silicon (100) surface in the 2×1 reconstruction with one bromine atom at each end of every dimer, etch step (*Si)2SiBr2 + HF(g) → (*Si)SiBr2F + *SiH (HF breaking the Si-Si back bond; once the site has reacted with 1 Br2), 1.18 nm² surface cell; HSE06-D3(BJ)//r2SCAN+rVV10 (remark: includes the strain of a crowded layer; its k-points omit Γ, so the gap may be too wide; one ligand starts as a bridge to another atom); theoretical gap of the thin slab with its surface states (before the step) 1.85 eV; highest occupied level of the slab (before the step, relative to vacuum) -6.13 eV; lowest unoccupied level of the slab (before the step, relative to vacuum) -4.28 eV; theoretical gap of the thin slab with its surface states (at the transition state) 1.70 eV; theoretical gap of the thin slab with its surface states (with the products adsorbed) 2.08 eV
(101)-oriented alpha-cristobalite SiO2 with a silanol number of 4.9 OH/nm2 (all single silanols), reaction Mg-O-H* + SiCl4 → Mg-O-SiCl3* + HCl (next cycle's ligand exchange; following O-H* + MgCp2 → O-Mg(C5H5)* + CpH and then O-Mg(C5H5)* + H2O → O-Mg(OH)* + CpH; the grafted Mg is bonded to two O and one OH of the surface), 1.63 nm² supercell; r2SCAN+rVV10 (remark: the starting surface has a lower form); theoretical gap of the thin slab with its surface states (before the step) 5.62 eV; theoretical gap of the thin slab with its surface states (after the step, with any gaseous product gone) 5.84 eV
Ge(110), with one H on each top Ge atom, etch step (*Ge)(*GeH)2GeH → the surface without it + GeH2(g) (GeH2 leaving, with its neighbour's H), 1.36 nm² cell; HSE06-D3(BJ)//r2SCAN+rVV10 (remark: its k-points omit Γ, so the gap may be too wide); theoretical gap of the thin slab with its surface states (before the step) 2.47 eV; highest occupied level of the slab (before the step, relative to vacuum) -5.13 eV; lowest unoccupied level of the slab (before the step, relative to vacuum) -2.66 eV
β-Si3N4(0001) with a mixed termination of 6.0 NH2 nm⁻² and 6.0 NH nm⁻², etch step (*N)2(*NH)Si(SH) + HF(g) + H2O(g) → (*N)2SiF(SH) + *NH2 + H2O(g) (HF breaking the Si-N back bond (to *NH), with H2O as the proton's relay), 1.50 nm² surface cell; HSE06-D3(BJ)//r2SCAN+rVV10 (remark: the path runs on past a lower adduct); theoretical gap of the thin slab with its surface states (after the step, with any gaseous product gone) 4.46 eV; highest occupied level of the slab (after the step, with any gaseous product gone, relative to vacuum) -5.43 eV; lowest unoccupied level of the slab (after the step, with any gaseous product gone, relative to vacuum) -0.97 eV